DFT results

α-cristobalite SiO2(101) with 4.9 single silanols per nm², reaction O-Ni(C5H5)* + H2O + H2O → O-Ni(OH)* + CpH + H2O (co-reactant's ligand exchange; following O-H* + NiCp2 → O-Ni(C5H5)* + CpH; the grafted Ni is bonded to one O of the surface), 1.63 nm² cell / HSE06-D3(BJ)//r2SCAN+rVV10 (remark: not checked against measurements) / E_ads of both co-adsorbed molecules before reaction (negative if bound) -1.68 eV / reaction energy after desorption of the gaseous product, relative to the separated reactants 0.70 eV / reaction energy at the most stable site found, from separated reactants to separated products 0.63 eV / E_rxn with the gaseous product still adsorbed, relative to the separated reactants 0.03 eV / combined desorption energy of both gas-phase products 0.68 eV
Al3Ir intermetallic (space group P63/mmc, #194), freestanding (10-10) thin film (t = 1.2 nm), 10 atomic layers thick, Al-terminated top and bottom, current in the [1-210] direction at 300 K, site-projected within atomic spheres / DFT (r2SCAN) (remark: partly reconstructed from the ideal cut) / G_layer/G_total (ballistic, layer 7 from the top, Al) 2.4 % / fraction of the ballistic conductance carried by layer 8 from the top (Al/Ir) 14.4 % / fraction of the ballistic conductance carried by layer 9 from the top (Al/Ir) 15.6 % / G_layer/G_total (ballistic, layer 10 from the top, Al) 7.8 %
OSG (SiCOH) with one methyl group per three Si atoms (modeled as Si30C10O55H30), reaction Si-CH3 + CH3OH → Si-OCH3 + CH4 of one molecule with one Si-CH3 bond, a single typical 1.84 Å bond between the attacked Si (bound to 3 O, 1 C) and the leaving C (bound to 3 H, 1 Si, angles to the bond 109°, 111°, 112°) / r2SCAN on r2SCAN+rVV10 geometries (remark: barely checked against measurements; the glass is a bond-switching model; probably about 0.2 eV too low, to judge by coupled cluster on molecules) / energy of the transition state with respect to the separated reactants (free molecule and glass) 1.85 eV / energy barrier relative to the most stable pre-reaction complex at the bond 1.96 eV
the aqueous cleavage of the Si-Ge bond of Si(GeH3)(OH)2-GeH3 (a cluster model of SiGe) by HF2⁻, 4 further explicit waters, etchant at 1 mol/L, associative path / ωB97M-V/SMD//B3LYP-D4 (remark: this method missed its lab check; the change with temperature is unreliable; ωB97M-V's barriers for Ge and SiGe are far above those from measured etch rates) / largest free energy barrier at 80 °C measured from the reactants or any preceding minimum 54.4 kJ/mol / log10 of the pseudo-first-order Eyring rate constant per bond in s⁻¹ at 80 °C and 1 mol/L etchant 4.8
bare wurtzite ZnO(10-10), N atom (in C6H14N; bonded to 2 C, and to 2 Zn of the surface) of the adsorbed product of the step SiH3* → SiH2* + H* (earlier: SiH3(NiPr2) dissociates at its bond to NiPr2), coverage 0.75 per nm² / HSE06 ΔSCF on r2SCAN+rVV10 geometries (remark: not checked against measurements; the product may have lower forms) / N 1s photoelectron binding-energy shift ΔE_b, taking N bonded to 2 C and Si in gaseous SiH3(NiPr2) as zero -1.09 eV
SiH3N(CH3)2* → SiH2N(CH3)2* + H* on the Si-terminated TaSi2(10-12) surface with 3.9 N(CH3)2/nm² preadsorbed, simulation cell of 1.53 nm² in the surface plane / optB88-vdW//rev-vdW-DF2 (remark: the same calculation in rev-vdW-DF2 missed its lab check on clean surfaces' barriers; an adsorbed state may be short-lived; it may split as it lands; the layer rearranges into a higher form than its reference, and a lower one may exist; no saddle, as the path falls straight to the products) / forward barrier on the proposed reaction coordinate, measured from the adsorbed reactant 0.21 eV
rock-salt magnesium oxide, antimony-for-magnesium substitution (Sb_Mg), charge state -1, free-carrier scattering neglected, defect concentration 1 × 10²⁰ cm⁻³, T = 300 K, RTA / PBEsol (partly with r2SCAN force constants) + T-matrix and Boltzmann transport (remark: the same calculation in r2SCAN missed its lab check on dopants that give free carriers; the defect's scattering is probably a little low; may not be converged in the phonon mesh) / phonon frequency at 50% cumulative lattice thermal conductivity 7.7 THz / phonon mean free path at 50% cumulative thermal conductivity 10 nm
pristine monoclinic ZrO2(001), etch step *OH + *OH → *O + H2O(g) (H2O forming from OH and a neighbouring OH; once the site has reacted with 2 HBr), lateral cell area of 1.07 nm² / ωB97M-V//r2SCAN+rVV10 (remark: not checked against measurements; the initial surface may have a lower form; the product is barely a minimum; the surface is metastable, as it has a lower form) / reaction energy excluding product desorption 0.25 eV
bare Ir(111) surface, band of the antisymmetric Mo-F stretch of F bonded to Mo (the higher in wavenumber of 2 such; one mode per cell) at the reacting site after the step MoF6 → MoF5* + F*, lateral cell size 1.0 nm² / DFT-PBEsol (remark: not checked against measurements; the product may have lower forms) / I_IR per cell (E ⊥ surface) 13 km/mol
single interstitial Ni atom in a-AlN, Fermi level at the middle of the band gap / DFT (r2SCAN) (remark: not checked against measurements; a learned potential made the glass) / most stable charge state 0.00 e
pristine Ta(110), ordered monolayer of the alkyne C14H26 (R-C≡CH → RCC* + ½ H2, R = dodecyl), molecules packed at 3.72 per nm², 2 to a cell / BEEF-vdW on rev-vdW-DF2 geometries (remark: not checked against measurements) / SAM formation energy per molecule vs the unfunctionalized surface and gas-phase precursor (negative if exothermic) -4.35 eV / bare-surface work function Φ_0 5.01 eV
initially bare α-Al2O3(0001), after replacing 5.1 O per nm² by S, reaction O(surface) + H2S(g) → S(surface) + H2O(g), lateral cell area of 1.37 nm² / (RPA+rSE)@PBEsol//r2SCAN+rVV10 (remark: not checked against measurements; a rebuilt layer, which a real surface needn't reach) / average ΔE of reaction over the coverage range from zero to the present coverage 0.81 eV